AlCl6Cs2Na in Fm-3m was studied in r²SCAN+rVV10, where its atomic volume equals 26 Å^3/atom. Within r²SCAN, Fe4SnV in F-43m is found to have a Sn 5p PDOS per atom integrated over occupied states of 3.4 and a Sn 5p-band center vs. EF (occupied states) of -3.96 eV. Within r²SCAN+U, BFeH5NO9P2 in P21/c is found to have a formation enthalpy of -1.8 eV per atom. Within r²SCAN+rVV10, HgInSeI in P3m1 is found to have an atomic volume of 33 Å^3/atom. Tl3TiF6 in Immm was studied in r²SCAN+U, where its electron effective mass me* along the c direction equals 0.60 m0, its electron effective mass me* along the a direction equals 0.62 m0 and its electron effective mass along b equals 0.98 m0. Ac2MnNiO6 in C2/m was studied in r²SCAN+U, where its Ni 3d PDOS per atom integrated over occupied states equals 8.1, its band center ε_3d − E_VBM of occupied Ni states equals -3.02 eV, its Mn 3d PDOS per atom integrated over occupied states equals 4.8, its band center ε_3d − E_VBM of occupied Mn states equals -4.05 eV, its Ac 6d PDOS per atom integrated over occupied states equals 1.0 and its band center ε_6d − E_VBM of occupied Ac states equals -3.05 eV. Within r²SCAN, Nb6PtRh in Pm-3 is found to have an atomic volume of 17 Å^3/atom. Al2Rh in I4/mmm was studied in r²SCAN, where its ε″ (interband, 0.5 eV) equals 0.00, its ε″ (interband, 0.75 eV) equals 0.07, its ε″ (interband, 1 eV) equals 0.82, its ε″ (interband, 1.25 eV) equals 2.2, its ε″ (interband, 1.5 eV) equals 8.4 and its ε″ (interband, 2 eV) equals 13. Within r²SCAN, Cu2Ge4HfV in P4mm is found to have a magnitude of the V spin magnetic moment with spin-orbit coupling of 0.15 Bohr magnetons and a total spin moment M_spin with spin–orbit coupling (SOC) of 0.10 μB per formula unit. Cd2Li4Sn in R-3m was studied in r²SCAN, where its Cd 4d PDOS at EF (states/eV/Cd atom) equals 0.004, its Sn 5s PDOS at EF (states/eV/Sn atom) equals 0.010 and its Sn 5p PDOS at EF (states/eV/Sn atom) equals 0.57. AuLaPdSn2 in P21/m was studied in r²SCAN, where its electric field gradient (EFG) Vzz at lanthanum nuclei equals 3.36 ×10²¹ V/m², its EFG asymmetry parameter η at the La site equals 0.05, its La quadrupolar coupling magnitude equals 16.8 MHz, its highest zero-field quadrupole resonance frequency of the La nuclei equals 3.59 MHz, its electric field gradient (EFG) Vzz at palladium nuclei equals -0.66 ×10²¹ V/m² and its EFG asymmetry parameter η at the Pd site equals 0.31. In2Mg3Sc3 in Pmmm was studied in r²SCAN, where its theoretical E_gap equals 0.0 eV.